Relaxed structures from a DFT study of these cases, among others:
- the reaction 1/2 Br2(g) → Br(surface) on initially bare Ag(100), after adsorbing 0.8 Br per nm²
- the reaction Br(g) → Br(surface) on initially bare Ag(100), after adsorbing 0.8 Br per nm²
- the reaction HBr(g) → Br(surface) + 1/2 H2(g) on initially bare Ag(100), after adsorbing 0.8 Br per nm²
- the removal of one surface atom as Ag(g) on initially bare Ag(100), after adsorbing 0.8 Br per nm²
- the removal of one surface atom as AgBr(g) on initially bare Ag(100), after adsorbing 0.8 Br per nm²
- the removal of one surface atom as Ag(g) on bare Ag(100)
- the reaction 1/2 Br2(g) → Br(surface) on initially bare Ag(100), after adsorbing 3.0 Br per nm²
- the reaction Br(g) → Br(surface) on initially bare Ag(100), after adsorbing 3.0 Br per nm²

They can include metastable forms and reference structures, such as a clean host or a free molecule. Learned potentials proposed many of the starting structures, and made any amorphous part.

The starting surface (Ag80), relaxed in r2SCAN+rVV10 with the first 32 atoms held:
80
Lattice="11.5303 0 0 0 11.5303 0 0 0 28" pbc="T T F"
Ag 1.441 1.441 2
Ag 4.324 1.441 2
Ag 7.206 1.441 2
Ag 10.089 1.441 2
Ag 1.441 4.324 2
Ag 4.324 4.324 2
Ag 7.206 4.324 2
Ag 10.089 4.324 2
Ag 1.441 7.206 2
Ag 4.324 7.206 2
Ag 7.206 7.206 2
Ag 10.089 7.206 2
Ag 1.441 10.089 2
Ag 4.324 10.089 2
Ag 7.206 10.089 2
Ag 10.089 10.089 2
Ag 0 0 4.038
Ag 2.883 0 4.038
Ag 5.765 0 4.038
Ag 8.648 0 4.038
Ag 0 2.883 4.038
Ag 2.883 2.883 4.038
Ag 5.765 2.883 4.038
Ag 8.648 2.883 4.038
Ag 0 5.765 4.038
Ag 2.883 5.765 4.038
Ag 5.765 5.765 4.038
Ag 8.648 5.765 4.038
Ag 0 8.648 4.038
Ag 2.883 8.648 4.038
Ag 5.765 8.648 4.038
Ag 8.648 8.648 4.038
Ag 1.441 1.442 6.079
Ag 4.324 1.44 6.079
Ag 7.206 1.44 6.079
Ag 10.089 1.441 6.079
Ag 1.442 4.325 6.079
Ag 4.324 4.323 6.079
Ag 7.206 4.324 6.079
Ag 10.089 4.324 6.079
Ag 1.441 7.207 6.079
Ag 4.324 7.205 6.079
Ag 7.206 7.207 6.079
Ag 10.089 7.207 6.079
Ag 1.441 10.089 6.079
Ag 4.324 10.088 6.079
Ag 7.206 10.089 6.079
Ag 10.089 10.089 6.079
Ag 0 0.001 8.123
Ag 2.882 0 8.121
Ag 8.648 0.001 8.123
Ag 0.001 2.884 8.122
Ag 2.883 2.882 8.121
Ag 5.765 2.881 8.122
Ag 8.648 2.883 8.122
Ag 0.001 5.766 8.122
Ag 2.883 5.764 8.122
Ag 5.765 5.764 8.123
Ag 8.648 5.765 8.122
Ag 0 8.649 8.123
Ag 2.882 8.647 8.122
Ag 5.765 8.646 8.123
Ag 8.648 8.648 8.122
Ag 5.765 11.529 8.122
Ag 1.44 1.443 10.125
Ag 4.322 1.439 10.125
Ag 7.204 1.442 10.125
Ag 10.088 1.444 10.125
Ag 1.443 4.324 10.125
Ag 4.325 4.32 10.125
Ag 7.207 4.323 10.126
Ag 10.091 4.325 10.126
Ag 1.441 7.207 10.125
Ag 4.322 7.204 10.125
Ag 7.206 7.205 10.125
Ag 10.088 7.207 10.126
Ag 1.443 10.09 10.125
Ag 4.324 10.088 10.125
Ag 7.207 10.089 10.125
Ag 10.091 10.091 10.126

The surface at one coverage (Ag80Br), relaxed in r2SCAN+rVV10 with the first 32 atoms held:
81
Lattice="11.5303 0 0 0 11.5303 0 0 0 28" pbc="T T F"
Ag 1.441 1.441 2
Ag 4.324 1.441 2
Ag 7.206 1.441 2
Ag 10.089 1.441 2
Ag 1.441 4.324 2
Ag 4.324 4.324 2
Ag 7.206 4.324 2
Ag 10.089 4.324 2
Ag 1.441 7.206 2
Ag 4.324 7.206 2
Ag 7.206 7.206 2
Ag 10.089 7.206 2
Ag 1.441 10.089 2
Ag 4.324 10.089 2
Ag 7.206 10.089 2
Ag 10.089 10.089 2
Ag 0 0 4.038
Ag 2.883 0 4.038
Ag 5.765 0 4.038
Ag 8.648 0 4.038
Ag 0 2.883 4.038
Ag 2.883 2.883 4.038
Ag 5.765 2.883 4.038
Ag 8.648 2.883 4.038
Ag 0 5.765 4.038
Ag 2.883 5.765 4.038
Ag 5.765 5.765 4.038
Ag 8.648 5.765 4.038
Ag 0 8.648 4.038
Ag 2.883 8.648 4.038
Ag 5.765 8.648 4.038
Ag 8.648 8.648 4.038
Ag 1.437 1.437 6.08
Ag 4.329 1.437 6.08
Ag 7.207 1.439 6.079
Ag 10.089 1.439 6.079
Ag 1.438 4.328 6.08
Ag 4.329 4.328 6.08
Ag 7.207 4.326 6.079
Ag 10.089 4.326 6.079
Ag 1.44 7.207 6.079
Ag 4.327 7.207 6.079
Ag 7.205 7.205 6.074
Ag 10.091 7.205 6.074
Ag 1.439 10.089 6.079
Ag 4.327 10.089 6.079
Ag 7.205 10.091 6.074
Ag 10.091 10.091 6.074
Ag 2.883 0.008 8.109
Ag 0.009 2.883 8.11
Ag 2.883 2.883 8.122
Ag 5.758 2.883 8.11
Ag 8.648 2.884 8.104
Ag 2.883 5.758 8.11
Ag 5.777 5.777 8.134
Ag 8.649 5.783 8.13
Ag 11.52 5.777 8.134
Ag 2.883 8.648 8.104
Ag 5.783 8.648 8.13
Ag 8.648 8.649 8.108
Ag 11.514 8.648 8.13
Ag 5.778 11.519 8.134
Ag 8.649 11.514 8.13
Ag 11.519 11.519 8.135
Ag 1.442 1.441 10.121
Ag 4.324 1.441 10.121
Ag 7.207 1.461 10.11
Ag 10.089 1.46 10.111
Ag 1.442 4.324 10.121
Ag 4.324 4.324 10.121
Ag 7.207 4.307 10.111
Ag 10.089 4.307 10.111
Ag 1.459 7.207 10.111
Ag 4.307 7.207 10.111
Ag 1.46 10.089 10.111
Ag 4.306 10.089 10.111
Ag 7.167 7.167 10.162
Ag 10.13 7.167 10.161
Ag 7.166 10.131 10.162
Ag 10.131 10.13 10.162
Br 8.647 8.653 12.085

The surface at one coverage (Ag80Br4), relaxed in r2SCAN+rVV10 with the first 32 atoms held:
84
Lattice="11.5303 0 0 0 11.5303 0 0 0 28" pbc="T T F"
Ag 1.441 1.441 2
Ag 4.324 1.441 2
Ag 7.206 1.441 2
Ag 10.089 1.441 2
Ag 1.441 4.324 2
Ag 4.324 4.324 2
Ag 7.206 4.324 2
Ag 10.089 4.324 2
Ag 1.441 7.206 2
Ag 4.324 7.206 2
Ag 7.206 7.206 2
Ag 10.089 7.206 2
Ag 1.441 10.089 2
Ag 4.324 10.089 2
Ag 7.206 10.089 2
Ag 10.089 10.089 2
Ag 0 0 4.038
Ag 2.883 0 4.038
Ag 5.765 0 4.038
Ag 8.648 0 4.038
Ag 0 2.883 4.038
Ag 2.883 2.883 4.038
Ag 5.765 2.883 4.038
Ag 8.648 2.883 4.038
Ag 0 5.765 4.038
Ag 2.883 5.765 4.038
Ag 5.765 5.765 4.038
Ag 8.648 5.765 4.038
Ag 0 8.648 4.038
Ag 2.883 8.648 4.038
Ag 5.765 8.648 4.038
Ag 8.648 8.648 4.038
Ag 1.449 1.434 6.073
Ag 4.317 1.434 6.073
Ag 7.214 1.434 6.073
Ag 10.082 1.434 6.073
Ag 1.449 4.331 6.073
Ag 4.317 4.331 6.073
Ag 7.214 4.331 6.073
Ag 10.082 4.331 6.073
Ag 1.449 7.199 6.073
Ag 4.317 7.199 6.073
Ag 7.214 7.199 6.073
Ag 10.083 7.199 6.073
Ag 1.449 10.096 6.073
Ag 4.317 10.096 6.073
Ag 7.214 10.096 6.073
Ag 10.083 10.096 6.073
Ag 0.001 0 8.113
Ag 5.766 0 8.113
Ag 0.001 2.883 8.076
Ag 2.883 2.883 8.113
Ag 5.766 2.883 8.076
Ag 8.648 2.883 8.113
Ag 0.001 5.765 8.113
Ag 5.766 5.765 8.113
Ag 0.001 8.648 8.076
Ag 2.884 8.648 8.113
Ag 5.766 8.648 8.076
Ag 8.649 8.648 8.113
Ag 2.883 0 8.162
Ag 8.649 0.001 8.163
Ag 2.883 5.765 8.162
Ag 8.649 5.765 8.162
Ag 1.462 1.421 10.134
Ag 4.305 1.422 10.133
Ag 7.226 1.421 10.134
Ag 10.069 1.423 10.134
Ag 1.461 4.343 10.133
Ag 4.304 4.344 10.133
Ag 7.226 4.343 10.133
Ag 10.069 4.345 10.134
Ag 1.462 7.186 10.134
Ag 4.305 7.187 10.134
Ag 7.228 7.187 10.134
Ag 10.07 7.188 10.133
Ag 1.461 10.108 10.133
Ag 4.305 10.109 10.134
Ag 7.227 10.108 10.133
Ag 10.07 10.109 10.133
Br 0 2.88 12.064
Br 5.767 2.882 12.065
Br 0.002 8.647 12.064
Br 5.766 8.647 12.064

The surface at one coverage (Ag80Br8), relaxed in r2SCAN+rVV10 with the first 32 atoms held:
88
Lattice="11.5303 0 0 0 11.5303 0 0 0 28" pbc="T T F"
Ag 1.441 1.441 2
Ag 4.324 1.441 2
Ag 7.206 1.441 2
Ag 10.089 1.441 2
Ag 1.441 4.324 2
Ag 4.324 4.324 2
Ag 7.206 4.324 2
Ag 10.089 4.324 2
Ag 1.441 7.206 2
Ag 4.324 7.206 2
Ag 7.206 7.206 2
Ag 10.089 7.206 2
Ag 1.441 10.089 2
Ag 4.324 10.089 2
Ag 7.206 10.089 2
Ag 10.089 10.089 2
Ag 0 0 4.038
Ag 2.883 0 4.038
Ag 5.765 0 4.038
Ag 8.648 0 4.038
Ag 0 2.883 4.038
Ag 2.883 2.883 4.038
Ag 5.765 2.883 4.038
Ag 8.648 2.883 4.038
Ag 0 5.765 4.038
Ag 2.883 5.765 4.038
Ag 5.765 5.765 4.038
Ag 8.648 5.765 4.038
Ag 0 8.648 4.038
Ag 2.883 8.648 4.038
Ag 5.765 8.648 4.038
Ag 8.648 8.648 4.038
Ag 1.442 1.441 6.073
Ag 4.324 1.441 6.073
Ag 7.207 1.441 6.073
Ag 10.089 1.441 6.073
Ag 1.442 4.324 6.073
Ag 4.324 4.324 6.074
Ag 7.207 4.324 6.073
Ag 10.089 4.324 6.074
Ag 1.442 7.206 6.073
Ag 4.324 7.206 6.073
Ag 7.207 7.206 6.073
Ag 10.089 7.206 6.073
Ag 1.442 10.089 6.073
Ag 4.324 10.089 6.073
Ag 7.207 10.089 6.073
Ag 10.09 10.089 6.073
Ag 0.001 0 8.126
Ag 2.883 0 8.116
Ag 5.766 0 8.126
Ag 8.649 0 8.116
Ag 0.001 2.883 8.116
Ag 2.883 2.882 8.126
Ag 5.766 2.882 8.116
Ag 8.648 2.883 8.126
Ag 0.001 5.765 8.126
Ag 2.883 5.765 8.116
Ag 5.765 5.765 8.126
Ag 8.648 5.765 8.116
Ag 0.001 8.648 8.116
Ag 2.884 8.647 8.126
Ag 5.766 8.648 8.116
Ag 8.649 8.648 8.126
Ag 1.442 1.441 10.159
Ag 4.325 1.441 10.159
Ag 7.207 1.441 10.159
Ag 10.09 1.442 10.159
Ag 1.441 4.323 10.159
Ag 4.324 4.324 10.159
Ag 7.206 4.323 10.159
Ag 10.088 4.325 10.159
Ag 1.442 7.206 10.159
Ag 4.325 7.206 10.159
Ag 7.208 7.206 10.159
Ag 10.091 7.207 10.159
Ag 1.442 10.088 10.159
Ag 4.324 10.089 10.159
Ag 7.207 10.088 10.159
Ag 10.089 10.09 10.159
Br 0.002 0 12.073
Br 5.767 -0.001 12.073
Br 2.885 2.882 12.073
Br 8.649 2.882 12.073
Br 0.002 5.764 12.073
Br 5.767 5.765 12.073
Br 2.884 8.647 12.073
Br 8.65 8.647 12.073

The surface at one coverage (Ag80Br12), relaxed in r2SCAN+rVV10 with the first 32 atoms held:
92
Lattice="11.5303 0 0 0 11.5303 0 0 0 28" pbc="T T F"
Ag 1.441 1.441 2
Ag 4.324 1.441 2
Ag 7.206 1.441 2
Ag 10.089 1.441 2
Ag 1.441 4.324 2
Ag 4.324 4.324 2
Ag 7.206 4.324 2
Ag 10.089 4.324 2
Ag 1.441 7.206 2
Ag 4.324 7.206 2
Ag 7.206 7.206 2
Ag 10.089 7.206 2
Ag 1.441 10.089 2
Ag 4.324 10.089 2
Ag 7.206 10.089 2
Ag 10.089 10.089 2
Ag 0 0 4.038
Ag 2.883 0 4.038
Ag 5.765 0 4.038
Ag 8.648 0 4.038
Ag 0 2.883 4.038
Ag 2.883 2.883 4.038
Ag 5.765 2.883 4.038
Ag 8.648 2.883 4.038
Ag 0 5.765 4.038
Ag 2.883 5.765 4.038
Ag 5.765 5.765 4.038
Ag 8.648 5.765 4.038
Ag 0 8.648 4.038
Ag 2.883 8.648 4.038
Ag 5.765 8.648 4.038
Ag 8.648 8.648 4.038
Ag 1.429 1.419 6.066
Ag 4.316 1.449 6.07
Ag 10.066 1.417 6.075
Ag 7.188 1.453 6.069
Ag 1.446 4.319 6.072
Ag 4.347 4.336 6.066
Ag 7.23 4.345 6.088
Ag 10.088 4.314 6.085
Ag 1.451 7.207 6.085
Ag 4.348 7.229 6.075
Ag 7.22 7.222 6.077
Ag 10.102 7.193 6.085
Ag 1.42 10.066 6.088
Ag 4.313 10.108 6.069
Ag 7.204 10.091 6.091
Ag 10.073 10.076 6.077
Ag 0.014 2.776 8.028
Ag 2.989 5.751 8.029
Ag 2.811 0.013 8.12
Ag 8.621 0.005 8.115
Ag 5.713 0.052 8.104
Ag 2.875 2.89 8.112
Ag 8.615 2.88 8.136
Ag 5.752 2.954 8.12
Ag 0.014 5.751 8.095
Ag 2.885 8.681 8.135
Ag 5.76 8.674 8.115
Ag 5.828 5.808 8.186
Ag 8.673 5.779 8.151
Ag 8.666 8.63 8.162
Ag 11.517 8.622 8.151
Ag 11.488 11.467 8.185
Ag 4.245 1.52 10.126
Ag 7.107 10.189 10.099
Ag 9.91 1.398 10.244
Ag 1.395 1.453 10.174
Ag 7.125 1.499 10.159
Ag 4.312 4.37 10.175
Ag 7.286 4.363 10.212
Ag 10.158 7.137 10.212
Ag 7.276 7.274 10.219
Ag 4.366 7.385 10.243
Ag 1.402 10.009 10.212
Ag 10.021 10.019 10.219
Ag 4.266 10.17 10.158
Br 10.913 3.997 10.312
Br 1.767 6.379 10.313
Br 2.77 2.994 11.932
Br 11.431 0.008 12.031
Br 5.587 0.177 12.037
Br 5.757 5.865 12.031
Br 8.265 9.03 12.133
Br 8.256 2.82 12.249
Br 2.944 9.037 12.247
Br 10.621 6.671 12.834
Ag 10.741 4.093 13.219
Ag 1.668 6.554 13.219
Ag 1.741 4.024 14.667
Br 11.479 2.301 14.872
Br 3.463 5.817 14.87

The surface at one coverage (Ag80Br16), relaxed in r2SCAN+rVV10 with the first 32 atoms held:
96
Lattice="11.5303 0 0 0 11.5303 0 0 0 28" pbc="T T F"
Ag 1.441 1.441 2
Ag 4.324 1.441 2
Ag 7.206 1.441 2
Ag 10.089 1.441 2
Ag 1.441 4.324 2
Ag 4.324 4.324 2
Ag 7.206 4.324 2
Ag 10.089 4.324 2
Ag 1.441 7.206 2
Ag 4.324 7.206 2
Ag 7.206 7.206 2
Ag 10.089 7.206 2
Ag 1.441 10.089 2
Ag 4.324 10.089 2
Ag 7.206 10.089 2
Ag 10.089 10.089 2
Ag 0 0 4.038
Ag 2.883 0 4.038
Ag 5.765 0 4.038
Ag 8.648 0 4.038
Ag 0 2.883 4.038
Ag 2.883 2.883 4.038
Ag 5.765 2.883 4.038
Ag 8.648 2.883 4.038
Ag 0 5.765 4.038
Ag 2.883 5.765 4.038
Ag 5.765 5.765 4.038
Ag 8.648 5.765 4.038
Ag 0 8.648 4.038
Ag 2.883 8.648 4.038
Ag 5.765 8.648 4.038
Ag 8.648 8.648 4.038
Ag 1.427 1.441 6.092
Ag 4.295 1.441 6.073
Ag 7.217 1.441 6.068
Ag 10.096 1.441 6.091
Ag 1.429 4.329 6.086
Ag 4.316 4.319 6.071
Ag 7.232 4.331 6.078
Ag 10.086 4.34 6.098
Ag 1.459 7.206 6.093
Ag 4.309 7.206 6.092
Ag 7.232 7.206 6.091
Ag 10.09 7.206 6.111
Ag 1.429 10.083 6.086
Ag 4.315 10.094 6.071
Ag 7.231 10.082 6.078
Ag 10.086 10.073 6.098
Ag 5.746 2.911 8.048
Ag 5.745 11.501 8.047
Ag 8.614 0.008 8.093
Ag 0.012 2.886 8.122
Ag 2.879 2.899 8.116
Ag 8.615 2.874 8.094
Ag 0.058 5.746 8.123
Ag 5.762 5.759 8.059
Ag 0.058 8.666 8.123
Ag 5.762 8.654 8.059
Ag 0.012 11.526 8.121
Ag 2.879 11.514 8.116
Ag 2.905 5.744 8.184
Ag 8.625 5.742 8.169
Ag 2.904 8.668 8.184
Ag 8.625 8.671 8.169
Ag 4.339 4.222 10.134
Ag 4.439 7.207 10.104
Ag 4.339 10.192 10.135
Ag 1.455 4.345 10.24
Ag 1.546 7.206 10.224
Br 10.096 7.207 10.174
Ag 1.454 10.068 10.24
Br 6.211 1.44 10.313
Br 1.776 1.442 10.413
Br 9.967 3.385 10.431
Br 9.965 11.027 10.43
Br 6.908 5.343 10.685
Br 6.905 9.066 10.685
Ag 8.595 1.443 11.761
Ag 3.136 5.794 12.15
Ag 3.135 8.62 12.15
Br 4.249 3.406 12.825
Br 0.597 5.212 12.78
Ag 7.169 7.204 12.828
Br 0.597 9.204 12.782
Br 4.245 11.008 12.826
Ag 6.973 3.675 12.889
Ag 6.968 10.746 12.884
Ag 10.103 7.208 12.956
Ag 2.398 1.445 13.117
Ag 10.081 3.349 13.368
Ag 10.081 11.066 13.365
Br 4.675 7.207 13.84
Br 0.108 1.442 14.323
Br 7.65 1.444 14.259
Br 8.583 5.313 14.364
Br 8.577 9.104 14.359

The surface at one coverage (Ag80Br24), relaxed in r2SCAN+rVV10 with the first 32 atoms held:
104
Lattice="11.5303 0 0 0 11.5303 0 0 0 28" pbc="T T F"
Ag 1.441 1.441 2
Ag 4.324 1.441 2
Ag 7.206 1.441 2
Ag 10.089 1.441 2
Ag 1.441 4.324 2
Ag 4.324 4.324 2
Ag 7.206 4.324 2
Ag 10.089 4.324 2
Ag 1.441 7.206 2
Ag 4.324 7.206 2
Ag 7.206 7.206 2
Ag 10.089 7.206 2
Ag 1.441 10.089 2
Ag 4.324 10.089 2
Ag 7.206 10.089 2
Ag 10.089 10.089 2
Ag 0 0 4.038
Ag 2.883 0 4.038
Ag 5.765 0 4.038
Ag 8.648 0 4.038
Ag 0 2.883 4.038
Ag 2.883 2.883 4.038
Ag 5.765 2.883 4.038
Ag 8.648 2.883 4.038
Ag 0 5.765 4.038
Ag 2.883 5.765 4.038
Ag 5.765 5.765 4.038
Ag 8.648 5.765 4.038
Ag 0 8.648 4.038
Ag 2.883 8.648 4.038
Ag 5.765 8.648 4.038
Ag 8.648 8.648 4.038
Ag 1.441 1.442 6.086
Ag 4.324 1.442 6.105
Ag 7.206 1.441 6.086
Ag 10.089 1.441 6.105
Ag 1.441 4.324 6.105
Ag 4.324 4.324 6.086
Ag 7.207 4.324 6.105
Ag 10.089 4.324 6.086
Ag 1.441 7.206 6.086
Ag 4.324 7.206 6.105
Ag 7.207 7.207 6.086
Ag 10.089 7.207 6.105
Ag 1.442 10.089 6.105
Ag 4.323 10.089 6.086
Ag 7.206 10.089 6.105
Ag 10.089 10.089 6.086
Ag 0 0.001 8.137
Ag 2.883 0.001 8.136
Ag 5.764 0 8.137
Ag 8.647 -0.001 8.136
Ag -0.001 2.882 8.136
Ag 2.883 2.884 8.137
Ag 5.766 2.884 8.136
Ag 8.646 2.882 8.137
Ag 2.882 5.764 8.136
Ag 5.765 5.766 8.137
Ag 8.649 5.766 8.136
Ag 11.529 5.765 8.137
Ag 0.001 8.649 8.136
Ag 2.881 8.647 8.137
Ag 5.764 8.647 8.136
Ag 8.648 8.649 8.137
Br 4.325 1.446 10.052
Br 10.084 1.44 10.052
Br 1.436 4.323 10.052
Br 7.207 4.329 10.052
Br 4.319 7.205 10.052
Br 10.09 7.212 10.052
Br 1.442 10.094 10.052
Br 7.201 10.088 10.052
Br 1.178 1.2 12.637
Br 7.449 1.705 12.637
Br 4.061 4.082 12.637
Br 10.332 4.588 12.637
Br 6.944 6.964 12.637
Br 1.684 7.47 12.638
Br 9.826 9.847 12.637
Br 4.567 10.353 12.637
Ag 4.041 1.473 13.259
Ag 10.057 1.724 13.258
Ag 6.923 4.356 13.258
Ag 1.41 4.606 13.26
Ag 9.808 7.239 13.259
Ag 4.293 7.489 13.257
Ag 1.158 10.121 13.257
Ag 7.175 10.372 13.26
Ag 6.301 1.115 15.061
Ag 1.769 2.347 15.061
Ag 9.183 3.998 15.06
Ag 4.651 5.231 15.06
Ag 0.536 6.88 15.061
Ag 7.534 8.112 15.061
Ag 3.417 9.763 15.059
Ag 10.416 10.996 15.06
Br 3.804 0.809 16.007
Br 10.722 1.963 16.007
Br 6.686 3.692 16.006
Br 2.075 4.845 16.007
Br 9.569 6.574 16.007
Br 4.957 7.729 16.006
Br 0.92 9.457 16.006
Br 7.84 10.61 16.007
